LAK on r2SCAN geometries predicts that an O atom (bonded to 4 In; 2.92 Å from the defect) at an O vacancy holding two H (charge +2; as one H on metal and a hydroxyl; the missing O was bonded to 2 In and 1 Ga; nearest metals Ga at 1.8 Å, In at 2.3 Å, In at 2.4 Å, Ga at 3.2 Å and In at 3.4 Å) in InGaZnO4 in a low-density amorphous state at 5.24 g/cm³ (remark: such values missed their lab check; a learned potential made the glass) has a C_Q (e²qQ/h) of ¹⁷O of 3.20 MHz.